{"formula": "substitutional Zr–V_Ru pair diffusion along the Σ3 (112)[11̄0] symmetric tilt grain boundary in CsCl-type RuAl", "xc": "r2SCAN", "remark": "not checked against measurements", "E_seg relative to the same defect in bulk RuAl (negative = bound) [eV]": -1.22}